Computed values

Within GW (G0W0@LDA), PbTiO3 [Pm-3m] (on the lattice of PbZrO3) is found to have a calculated minimum direct energy gap of 2.715 eV. Within DFT (r2SCAN), AlSb [F-43m] (-1.6% uniaxial strain along [110]) is found to have a calculated minimum direct energy gap of 1.987 eV. In the lab, AlSb (F-43m) shows a smallest direct gap of 2.22 eV (single crystal, 300 K, p-type, electroreflectance). LuLaSi2O7 [C2] (shear strain of +6.75% between the [100] and [010] directions) was studied in DFT (PBE), where its calculated minimum direct energy gap equals 4.759 eV. Within AM05, HfSi5N8 [I-4] is found to have a calculated minimum direct energy gap of 3.447 eV.